SiO2(101) surface (α-cristobalite) bearing 4.9 OH/nm² as single silanols, reaction O-H* + SiMe2(NMe2)2 → O-SiMe(NMe2)2* + CH4 (first ligand exchange), periodic surface cell, 1.63 nm² by r²SCAN+rVV10 → d(H–C) at the TS (bond formed) 1.15 Å, d(Si–O) at the TS (bond formed) 3.01 Å, transition-state interatomic distance of the O–H bond broken in the reaction 1.70 Å, transition-state interatomic distance of the Si–C bond broken in the reaction 2.34 Å, lower bound on the imaginary frequency of the transition state 84 cm⁻¹